| crystal | space group | system | method | energy barrier for 3D migration [eV] |
|---|---|---|---|---|
| GaNbO4 | C2/m | Ga vacancy hopping, ion charge: 3, path: the easiest that leads in all three directions | r2SCAN on a learned potential's paths | 3.76 |